DFT results

Within rev-vdW-DF2, the surface reaction (CH$_3$)$_3$CNH$_2$_ads → CH$_3$C(CH$_2$)(CH$_3$)NH$_2$_ads + H_ads on Ir(111) with 7.8 × 10¹⁴ cm⁻² of preadsorbed NH (1.03 nm² surface supercell) (remark: this method missed its lab check on clean surfaces' barriers; the layer has a lower arrangement that the search missed; the barrier may be too high, as the path starts above the reactants' lowest state; the layer rearranges into a higher form than its reference, and a lower one may exist; it binds differently on the clean surface) is found to have a change in apparent activation energy relative to the clean surface, both measured from the gas phase of 1.94 eV.
the reaction Rh(acac)(CO)2* → Rh(acac)(CO)* + CO* on Rh(211) precovered with 4.5 Si per nm² (1.78 nm² cell, acac: acetylacetonate) was studied in optB88-vdW//rev-vdW-DF2 (remark: the same calculation in rev-vdW-DF2 missed its lab check on clean surfaces' barriers; it binds differently on the clean surface), where its change in apparent activation energy relative to the clean surface, both measured from the gas phase equals 1.30 eV.